We ran DFT (r2SCAN) on MgHf2TiN4 (Imma, no. 74) and found that its density of states at the Fermi level with spin-orbit coupling is 0.27 per eV per atom and its E_coh with spin-orbit coupling is 6.46 eV atom⁻¹.
When RaCrS2 (P4/nmm, no. 129) is calculated with r2SCAN+rVV10, the density of states at the Fermi level with spin-orbit coupling is 0.10 per eV per atom.
When PtCu2Sn4 (R-3m) is calculated with DFT (r2SCAN), the density of states at the Fermi level with spin-orbit coupling is 0.35 per eV per atom.
When Ta2Ga3Al (C2/m) is calculated with DFT (r2SCAN), the density of states at the Fermi level with spin-orbit coupling is 0.29 per eV per atom.
When PdCrIrO6 (P-31c, no. 163) is calculated with DFT (r2SCAN), the density of states at the Fermi level with spin-orbit coupling is 0.29 per eV per atom.
When Pt2PdIn (P2_1/m, no. 11) is calculated with DFT (r2SCAN), the density of states at the Fermi level with spin-orbit coupling is 0.41 per eV per atom.
When Y4Ru2Pt (R-3m) is calculated with DFT (r2SCAN), the density of states at the Fermi level with spin-orbit coupling is 0.46 per eV per atom and the E_coh with spin-orbit coupling is 5.36 eV atom⁻¹.
When IrCuAg (P4/nmm) is calculated with DFT (r2SCAN), the density of states at the Fermi level with spin-orbit coupling is 0.39 per eV per atom.
We ran DFT (r2SCAN) on PtCu14Au (Amm2) and found that its density of states at the Fermi level with spin-orbit coupling is 0.29 per eV per atom.
We ran DFT (r2SCAN) on SrPt2In (R-3m, no. 166) and found that its density of states at the Fermi level with spin-orbit coupling is 0.37 per eV per atom.
We ran DFT (r2SCAN) on Hf4MoAl3 (P4/mmm, no. 123) and found that its density of states at the Fermi level with spin-orbit coupling is 0.52 per eV per atom.
We ran DFT (r2SCAN) on CsAuGa2 (Cmcm, no. 63) and found that its density of states at the Fermi level with spin-orbit coupling is 0.47 per eV per atom.
When Sc7Ag2Te2 (Imm2, no. 44) is calculated with DFT (r2SCAN), the density of states at the Fermi level with spin-orbit coupling is 0.76 per eV per atom.
We ran DFT (r2SCAN) on TbPt2Ge2 (P4/nmm, no. 129) and found that its density of states at the Fermi level with spin-orbit coupling is 0.51 per eV per atom.
When LaPtCuGe2 (P4/nmm, no. 129) is calculated with DFT (r2SCAN), the density of states at the Fermi level with spin-orbit coupling is 0.38 per eV per atom.
When Ra2CdOsO6 (Fm-3m) is calculated with DFT (r2SCAN), the density of states at the Fermi level with spin-orbit coupling is 0.43 per eV per atom.